Simulation summary

- La₃GaN in Imma, orthorhombic: r2SCAN energy above the convex hull of competing phases -35 meV/atom, DOS at the Fermi level 0.47 per eV per atom
- Na3TcO2N2 in Fmm2: r2SCAN+rVV10 energy above the convex hull of competing phases 13 meV/atom